DFT results

Q: What does HSE give for the (010) surface plane of orthorhombic Ni6PdCo5 (space group Cmmm) (15.7 Å film)?
A: The magnetic moment per atom is 1.25 μ_B/atom.

Task: estimate the GAM result for a neutral interstitial hydrogen atom (H_i) in tetragonal Ni14FeSi (space group P4/mmm) (32-atom cell).
Answer: electronic DOS in a window of about ±0.4 eV centered on the Fermi energy 1.177 states/eV per atom, spin polarization near the Fermi level -65.83 %, total magnetization of the cell 20.55 μ_B and maximum local spin moment 3.031 μ_B

Q: What does OFR2 give for a neutral Zn vacancy (next to 6 Al, 4 Ti and 2 Zn) in Ti2Zn3Al3 (space group Pmmm) (32-atom cell) (remark: doubtful: the average over energy may be far from the value at the Fermi level itself, and can even change the other way)?
A: The electronic DOS in a window of about ±0.4 eV centered on the Fermi energy is 0.405 states/eV per atom.

Task: estimate the HSE result for a neutral aluminum vacancy (V_Al) in tetragonal AlZn2MgCa (space group I-4m2) (25-atom cell, from the pure elements) (remark: doubtful: it includes the strain energy of another functional's geometry).
Answer: formation energy E_f 1.40 eV